DFT results

Na2CrH5 (space group #62) was studied in HSE06, where its theoretical minimum direct energy gap equals 4.80 eV. Within r2SCAN, Sr4AlGe3 (space group #25) is found to have an imaginary part of the dielectric constant due to interband transitions at 0.5 eV of 7.0, an imaginary part of the dielectric constant due to interband transitions at 0.75 eV of 8.2, an imaginary part of the dielectric constant due to interband transitions at 1 eV of 8.0, an imaginary part of the dielectric constant due to interband transitions at 1.25 eV of 9.4, an imaginary part of the dielectric constant due to interband transitions at 1.5 eV of 9.4 and an imaginary part of the dielectric constant due to interband transitions at 2 eV of 11. Mg2Zr3TaN6 (space group C2/m) was studied in r2SCAN, where its resistivity–mean free path product along the worst axis equals 15.6 ×10⁻¹⁶ Ω m². Sr6MnN5 (space group #193) was studied in HSE06, where its theoretical E_gap equals 1.86 eV. Within r2SCAN+U, SrCu2F6 (space group #12) is found to have a Cu quadrupolar coupling magnitude of 131 MHz and a highest pure quadrupole resonance frequency of copper of 65.6 MHz. The 99Ru Mössbauer spectrum of V4Ru5Pd (space group #123) was studied in r2SCAN, where its site-averaged isomer shift δIS (rel. to Ru metal) equals 0.03 mm/s. Within r2SCAN, RbCeRuH6 (space group F-43m) is found to have an energy above hull (E_hull) of 24 meV per atom, an E_coh of 3.21 eV per atom and a mass per unit volume of 4.94 g/cm3. Within r2SCAN, NbFePd4 (space group Pmmm) is found to have a largest magnetic moment from the spin density integrated over an atomic sphere of 3.42 μ_B.